DFT results

When S on P's site next to a vacancy of P in zinc-blende InP (F-43m) (charge +1, spin 1/2, about C1 symmetry) is calculated with r²SCAN on HSE06 geometries (remark: this charge is never the stable one), the sum of In atomic spin populations is 0.64 electrons, the sum of P atomic spin populations is 0.34 electrons and the sum of S atomic spin populations is 0.02 electrons.